bare Ir(111), gain peak (mostly the antisymmetric C-H stretch of CH3 bonded to Pt) in the infrared difference spectrum (after less before, reacting groups only, field normal to the surface, 20 cm-1 line width) of the step Pt(MeCp)Me3 → C9H15Pt* + H* (Pt(MeCp)Me3 dissociates at a C-H bond of the ring's methyl), 1.0 nm² cell
functional: r2SCAN+rVV10
remark: such values missed their lab check in r2SCAN+rVV10; the product may have lower forms
ω_harm: 3131 cm-1

4H-carborundum, (Ti_Si–Nᵢ) defect complex, 4H polytype, charge 0, Cs symmetry, local vibrational mode: the 2nd highest of 2, mostly of atoms other than the defect's N, in a phonon gap
functional: RPBE at r2SCAN's lattice
remark: its lab check passed, but had no case like this
harmonic vibrational wavenumber: 661 cm-1

Q³ α-cristobalite SiO₂(101) surface (4.9 SiOH nm⁻²), band of the Mo-Cl stretch of Cl bonded to Mo (one mode per cell) at the reacting site after the step O-MoCl4* + H2O → O-MoCl3(OH)* + HCl (earlier: MoCl5 binds at O-H and loses Cl as HCl), 1.6 nm² cell
functional: rev-vdW-DF2
remark: such values missed their lab check in r2SCAN+rVV10; the product may have lower forms; less sure, as it couples to atoms that were held
ω_harm: 404 cm-1

zinc-blende GaP in F-43m, P on Ga's site, charge +1, Td symmetry, local vibrational mode: the highest of 2, mostly of atoms other than the defect's P, in a phonon gap
functional: PBEsol at r2SCAN's lattice
remark: its lab check passed, but had no case like this; the cell may be too small
vibrational wavenumber in the harmonic approximation using a cell with 64 sites and a single k point: 270 cm-1

a-InGaZnO₄ surface at a coverage of 6.9 OH/nm², band of the In-O stretch of OH bonded to Al and In (mixed with the skeletal bend at Al bonded to two C and two O; one mode per cell) at the reacting site after the step O-H* + AlMe3 → O-AlMe2* + CH4, 1.2 nm² cell
functional: DFT-PBEsol
remark: such values missed their lab check in r2SCAN+rVV10; one small patch, and a learned potential made the glass; the product may have lower forms
ω_harm: 355 cm-1

bare Rh(111), band of the symmetric C-H stretch of CH2 bonded to C and Rh (mixed with the antisymmetric C-H stretch of CH3 bonded to C; symmetric C-H stretch of CH3 bonded to C; one mode per cell) at the reacting site after the step ZnEt2 → ZnEt* + Et*, 1.0 nm² cell
functional: DFT-PBEsol
remark: such values missed their lab check in r2SCAN+rVV10; the product may have lower forms
ω_harm: 2931 cm-1

β-Si3N4(0001) with 6.0 NH2 and 6.0 NH per nm², band of the rock of NH2 bonded to Hf and Si (mixed with the twist of NH2 bonded to Hf and Si; one mode per cell) at the reacting site before the step N-H* + N-HfCl3* → (N)2HfCl2* + HCl (earlier: HfCl4 binds at N-H and loses Cl as HCl), 1.5 nm² cell
functional: DFT-PBEsol
remark: such values missed their lab check in r2SCAN+rVV10
ω_harm: 826 cm-1

magnesium monoxide in Fm3̄m, B_Mg, charge +1, C3v symmetry, local vibrational mode: the 3rd highest of 3
functional: HSE06 at r2SCAN's lattice
remark: its lab check passed, but had no case like this
harmonic vibrational wavenumber: 761 cm-1

bare Si(111)-2×2 with adatoms, band of the umbrella of GeH3 bonded to Si (2 modes per cell) at the reacting site after the step Ge2H6(g) → GeH3* + GeH3* (at an adatom and the nearest rest atom (bare Si and bare Si)), 1.5 nm² cell
functional: r2SCAN+rVV10
remark: the product may have lower forms
intensity-weighted mean harmonic frequency: 772 cm-1
harmonic frequency ω of the deuterated analog (D for H): 554 cm-1

zincblende gallium monoarsenide in F4̄3m, (Be_Ga–V_As) defect complex, charge 0, Cs symmetry, local vibrational mode: the 2nd highest of 3, mainly a stretch of As-Be
functional: PBEsol at r2SCAN's lattice
vibrational wavenumber in the harmonic approximation using a cell with 64 sites and a single k point: 565 cm-1

zincblende aluminium arsenide, O_As, charge -1, Cs symmetry, local vibrational mode: the 2nd highest of 8
functional: RPBE at r2SCAN's lattice
vibrational wavenumber in the harmonic approximation using a cell with 64 sites and a single k point: 447 cm-1

diamond-cubic germanium in Fd3̄m, (Al_Ge–Fᵢ) defect complex, at the measured lattice, charge 0, C1 but nearly Cs symmetry, local vibrational mode: the 3rd highest of 4, an asymmetric Ge-Al-Ge stretch
functional: RPBE
remark: the cell may be too small
vibrational wavenumber in the harmonic approximation using a cell with 64 sites and a single k point: 395 cm-1

wurtzite gallium mononitride in P6₃mc, (Nᵢ–Nᵢ) defect complex, charge 0, C1 symmetry, further mode above the host's phonon bands: the only one, largest on an N with 4 Ga as neighbours
functional: DFT (r2SCAN)
harmonic vibrational wavenumber: 833 cm-1

cubic scandium sesquioxide in Ia3̄, (N_O–V_Sc) defect complex, charge +4, C1 symmetry, local vibrational mode: the 2nd highest of 5 found about its light atoms
functional: RPBE at r2SCAN's lattice
remark: its lab check passed, but had no case like this
harmonic vibrational wavenumber: 1294 cm-1

B4 zinc monoxide, (Al_Zn–Cu_Zn) defect complex, charge +1, Cs symmetry, local vibrational mode: the highest of 7, mainly a stretch of O-Al
functional: RPBE at r2SCAN's lattice
remark: its lab check passed, but had no case like this
harmonic vibrational wavenumber: 714 cm-1

rutile SnO2 in P42/mnm, F on O's site next to N on O's site, charge 0, C2v symmetry, local vibrational mode: the highest of 3
functional: RPBE at r2SCAN's lattice
remark: its lab check passed, but had no case like this; may lie within the host's longitudinal optical band
harmonic vibrational wavenumber: 811 cm-1

pristine Mo(110), band of the C-H stretch of CH3 bonded to N (the lower in wavenumber of 2 such; one mode per cell) at the reacting site after the step SiMe3(NMe2) → SiMe3* + NMe2*, 1.1 nm² cell
functional: DFT-PBEsol
remark: such values missed their lab check in r2SCAN+rVV10; the product may have lower forms
ω_harm: 2746 cm-1

monoclinic HfO2 in P21/c, Si on Hf's site next to Ta on Hf's site, charge 0, C1 symmetry, local vibrational mode: the 2nd highest of 2, mainly a stretch of O-Si
functional: PBEsol at r2SCAN's lattice
remark: its lab check passed, but had no case like this; may lie within the host's longitudinal optical band
harmonic vibrational wavenumber: 792 cm-1

ZnTe in F-43m, vacancy of Zn next to interstitial H, charge -1, C3v symmetry, local vibrational mode: the highest of 2, mainly a stretch of Te-H
functional: PBEsol at r2SCAN's lattice
vibrational wavenumber in the harmonic approximation using a cell with 64 sites and a single k point: 1834 cm-1

pristine Ru(0001), band of the rock of CH3 bonded to Al (2 modes per cell) at the reacting site before the step AlMe2* → AlMe* + Me* (earlier: AlMe3 monomer dissociates at its bond to Me), 1.0 nm² cell
functional: DFT-PBEsol
remark: such values missed their lab check in r2SCAN+rVV10; one Me had left the Al atom beforehand, which the equation doesn't show; other bonds also changed, which the equation doesn't show
intensity-weighted mean harmonic frequency: 602 cm-1

hydroxylated (0001) surface of α-Al₂O₃ at a bridging OH coverage of 15.3 nm⁻², band of the Al-O stretch of OH bonded to two Al and Hf (the higher in wavenumber of 2 such; one mode per cell) at the reacting site after the step O-H* + O-HfCl3* → (O)2HfCl2* + HCl (earlier: HfCl4 binds at O-H and loses Cl as HCl), 1.4 nm² cell
functional: r2SCAN+rVV10
remark: such values missed their lab check in r2SCAN+rVV10; the product may have lower forms; less sure, as it couples to atoms that were held
ω_harm: 693 cm-1

bare Cu(110), band of the symmetric N-C stretch of CH3 bonded to N (one mode per cell) at the reacting site after the step SiMe3(NMe2) → SiMe3* + NMe2*, 1.1 nm² cell
functional: r2SCAN+rVV10
remark: such values missed their lab check in r2SCAN+rVV10; the product may have lower forms
ω_harm: 933 cm-1
harmonic frequency ω of the deuterated analog (D for H): 814 cm-1

zincblende indium monophosphide, (N_P–Hᵢ) defect complex, charge +1, C3v symmetry, local vibrational mode: the highest of 4, mainly a stretch of N-H
functional: DFT (r2SCAN)
harmonic vibrational wavenumber: 3332 cm-1
vibrational wavenumber in the harmonic approximation using a cell with 64 sites and a single k point: 3338 cm-1
harmonic wavenumber with deuterium substituted for the hydrogen atom of the defect: 2432 cm-1
harmonic frequency ω with nitrogen-15 substituted for the defect's nitrogen-14 atom: 3325 cm-1

m-ZrO₂(1̄11) surface without adsorbates, band of the rock of CH3 bonded to Si (the higher in wavenumber of 2 such; 3 modes per cell) at the reacting site after the step SiMe3(NMe2) → SiMe3* + NMe2*, 1.3 nm² cell
functional: r2SCAN+rVV10
remark: such values missed their lab check in r2SCAN+rVV10; the product may have lower forms
intensity-weighted mean harmonic frequency: 846 cm-1
harmonic frequency ω of the deuterated analog (D for H): 732 cm-1